{"formula": "SrAlSi", "sg": "P-6m2, hexagonal", "xc": "r2SCAN", "E_form [eV atom⁻¹]": -0.47}
{"formula": "BaGa2PH2", "sg": "C2/m, monoclinic", "xc": "r2SCAN", "E_form [eV atom⁻¹]": -0.52}
{"formula": "niobium arsenide (NbAs)", "sg": "Fm-3m, cubic", "case": "no spin", "xc": "r2SCAN", "E_form [eV atom⁻¹]": -0.33}
{"formula": "AuAsI4", "sg": "C2, monoclinic", "xc": "r2SCAN", "E_form [eV atom⁻¹]": -0.12}
{"formula": "Ba2ZnAlGe2", "sg": "P-6m2", "xc": "PBE", "E_form [eV atom⁻¹]": -0.49}
{"formula": "Rb2TiAs2", "sg": "Ibam, orthorhombic", "xc": "r²SCAN+rVV10", "E_form [eV atom⁻¹]": -0.80}
{"formula": "YInSb2O8", "sg": "P2/c", "xc": "HSE06", "E_form [eV atom⁻¹]": -1.98}
{"formula": "AgHgAuS2", "sg": "P-1, triclinic", "xc": "r²SCAN+rVV10", "E_form [eV atom⁻¹]": -0.16}
{"formula": "LuGaC", "sg": "Cmcm, orthorhombic", "xc": "r2SCAN", "E_form [eV atom⁻¹]": -0.48}
{"formula": "YZr3S6", "sg": "C2/m, monoclinic", "xc": "r2SCAN", "E_form [eV atom⁻¹]": -1.99}
{"formula": "PaRu", "sg": "Cmcm, orthorhombic", "xc": "r2SCAN", "E_form [eV atom⁻¹]": -0.63}
{"formula": "Hf2BTe MAX phase", "xc": "r2SCAN", "E_form [eV atom⁻¹]": -0.86}
{"formula": "Na2Hg2SnSb", "sg": "P-6m2, hexagonal", "xc": "r2SCAN", "E_form [eV atom⁻¹]": -0.22}
{"formula": "YNi3Ge2", "sg": "P6/mmm, hexagonal", "xc": "r2SCAN", "E_form [eV atom⁻¹]": -0.53}
{"formula": "bismuth(III) arsenate (BiAsO4)", "sg": "I41/a, tetragonal", "xc": "r2SCAN", "E_form [eV atom⁻¹]": -1.43, "expt.": "BiAsO4 (phase not stated): formation enthalpy -795.21 kJ/mol (298.15 K)"}
{"formula": "SrAuGe3", "sg": "I4mm, tetragonal", "xc": "r2SCAN", "E_form [eV atom⁻¹]": -0.41}
{"formula": "NbRu", "sg": "P4/mmm, tetragonal", "xc": "r2SCAN", "E_form [eV atom⁻¹]": -0.21}
{"formula": "SrSnF4", "sg": "P4/nmm, tetragonal", "xc": "r²SCAN+rVV10", "E_form [eV atom⁻¹]": -3.36}
{"formula": "KBiTi2O6", "sg": "R3, rhombohedral", "xc": "r2SCAN", "E_form [eV atom⁻¹]": -2.64}
{"formula": "FeNiBe3", "sg": "Cmcm, orthorhombic", "case": "no spin", "xc": "r2SCAN", "E_form [eV atom⁻¹]": -0.13}
{"formula": "Sr6PdPt", "sg": "Fm-3m, cubic", "xc": "PBE", "E_form [eV atom⁻¹]": -0.28}
{"formula": "SiHCl", "sg": "Pnma, orthorhombic", "xc": "r²SCAN+rVV10", "E_form [eV atom⁻¹]": -0.57}
{"formula": "HoN", "sg": "Fm-3m", "xc": "r2SCAN", "E_form [eV atom⁻¹]": -2.02, "expt.": "formation enthalpy -356 kJ/mol (rock salt)"}
{"formula": "cubic cesium lead trichloride", "xc": "r2SCAN", "E_form [eV atom⁻¹]": -1.76}
{"formula": "Cs2SnSe3", "sg": "C2/m", "xc": "r²SCAN+rVV10", "E_form [eV atom⁻¹]": -1.11}
{"formula": "KLi2In2As3", "sg": "P-4m2, tetragonal", "xc": "r2SCAN", "E_form [eV atom⁻¹]": -0.61}
{"formula": "Y4SiAs2Br", "sg": "I4/mmm", "xc": "r2SCAN", "E_form [eV atom⁻¹]": -1.51}
{"formula": "TcAlB", "sg": "Cmcm, orthorhombic", "xc": "r2SCAN", "E_form [eV atom⁻¹]": -0.41}
{"formula": "BaCuSbF", "sg": "P4/nmm", "xc": "r²SCAN+rVV10", "E_form [eV atom⁻¹]": -1.90}
{"formula": "BaCaCuGa", "sg": "Amm2, orthorhombic", "xc": "r2SCAN", "E_form [eV atom⁻¹]": -0.22}
{"formula": "V3Te4", "sg": "C2/m", "xc": "r²SCAN+rVV10", "E_form [eV atom⁻¹]": -0.60}
{"formula": "SrIrN", "sg": "P4/mmm, tetragonal", "xc": "rev-vdW-DF2", "E_form [eV atom⁻¹]": -0.70}